Simulation summary

PbSiC2 (P3m1), Ga substituting for Si (site 2 of 3), 1 in 9 by HSE → computed widest band gap in the vicinity of the Fermi level 0.877 eV, computed electronic gap between occupied and empty levels 0.000 eV
ordered W<sub>0.5</sub>Mo<sub>0.5</sub>Si<sub>2</sub> (C2/m, No. 12), (100) surface, film thickness 15.6 Å by GGA-PBEsol → surface energy σ 2.73 J/m^2